tetragonal Sr2ZrTaO6 (space group P4/mmm) / MACE-MPA-0 (machine-learned potential) / bulk modulus: 162 GPa
rhombohedral K2CaC2O6 (space group R-3m) / HSE06 / calculated band gap: 6.29 eV